Computed values

formula & system & method & remark & mean O 1s binding energy shift in the initial-state approximation, relative to the same atoms without the defect [eV] \\
\hline
amorphous Ga2O3 & 13 O atoms (those within 4 Å of the defect) at an O vacancy (charge 0; the missing O was bonded to 3 Ga; nearest metals Ga at 1.4 Å, Ga at 1.5 Å, Ga at 2.3 Å, Ga at 3.3 Å and Ga at 3.3 Å) & r2SCAN & not checked against measurements; a learned potential made the glass & -0.05 \\
a-InGaZnO (In:Ga:Zn = 5:1:6) & 12 O atoms (those within 4 Å of the defect) at interstitial H (charge -1; as H on metal; nearest metals In at 1.9 Å, In at 2.1 Å, Zn at 2.7 Å, Zn at 2.9 Å and In at 3.1 Å) & r2SCAN & not checked against measurements; a learned potential made the glass; usually not the lowest form at this charge; without the cell's charged background, about 0.2 eV higher per unit of positive charge & -0.01 \\
a-InGaZnO (In:Ga:Zn = 3:1:1) & 11 non-hydroxyl O atoms (those within 4 Å of the defect) at interstitial H (charge -1; as a hydroxyl; nearest metals Zn at 2.4 Å, Zn at 2.7 Å, In at 2.7 Å, In at 2.9 Å and In at 2.9 Å) & r2SCAN & not checked against measurements; a learned potential made the glass; metals trap two of the electrons, and in HSE06 such forms are almost never as stable as charge +1; includes a lasting rearrangement of the glass; without the cell's charged background, about 0.2 eV higher per unit of positive charge & -0.03 \\
a-InGaZnO (In:Ga:Zn = 1:2:1) & 22 O atoms (those within 4 Å of the defect) at an O vacancy with one H 3.9 Å away (charge -1; as H on metal; the missing O was bonded to 1 In, 2 Ga and 1 Zn; the metals nearest to the vacant site are Ga at 1.8 Å, In at 2.0 Å, In at 2.2 Å, Zn at 2.5 Å and In at 3.2 Å) & r2SCAN & not checked against measurements; a learned potential made the glass; the structure isn't a minimum in HSE06; metals trap two of the electrons, and in HSE06 such forms are almost never as stable as charge +1; without the cell's charged background, about 0.2 eV higher per unit of positive charge & -0.16 \\
amorphous Ga-Zn-O with Ga:Zn = 1:2 & 13 O atoms (those within 4 Å of the defect) at an O vacancy (charge 0; the missing O was bonded to 1 Ga and 3 Zn; nearest metals Zn at 1.7 Å, Zn at 1.8 Å, Zn at 1.9 Å, Ga at 3.0 Å and Zn at 3.2 Å) & r2SCAN & not checked against measurements; a learned potential made the glass; includes a lasting rearrangement of the glass & -0.16 \\
amorphous Ga-Zn-O with Ga:Zn = 5:1 & 14 non-hydroxyl O atoms (those within 4 Å of the defect) at interstitial H (charge +1; as a hydroxyl; nearest metals Ga at 2.3 Å, Ga at 2.4 Å, Ga at 2.6 Å, Zn at 2.6 Å and Ga at 3.1 Å) & r2SCAN & not checked against measurements; a learned potential made the glass; without the cell's charged background, about 0.2 eV higher per unit of positive charge & 0.16 \\
amorphous In-Ga-O with In:Ga = 2:1 & 12 O atoms (those within 4 Å of the defect) at an O vacancy holding one H (charge +1; as H on metal; the missing O was bonded to 2 In and 2 Ga; nearest metals Ga at 1.8 Å, In at 2.2 Å, Ga at 2.3 Å, In at 2.4 Å and Ga at 3.4 Å) & r2SCAN & not checked against measurements; a learned potential made the glass; the structure isn't a minimum in HSE06; without the cell's charged background, about 0.2 eV higher per unit of positive charge & 0.18 \\
amorphous In-Ga oxide (In:Ga = 3:1) & 11 O atoms (those within 4 Å of the defect) at an O vacancy (charge +2; the missing O was bonded to 2 In and 2 Ga; nearest metals Ga at 2.2 Å, Ga at 2.3 Å, In at 2.3 Å, In at 2.4 Å and Ga at 3.6 Å) & r2SCAN & not checked against measurements; a learned potential made the glass; without the cell's charged background, about 0.2 eV higher per unit of positive charge & 0.32 \\